Computed values

crystal, case, functional, shortest La–C distance [Å], shortest La–H distance [Å]
gaseous LaCp2H⁺, "doublet, rearranged, cation of: bis(cyclopentadienyl)hydridolanthanum", ωB97X-D3(BJ), 2.601, 2.663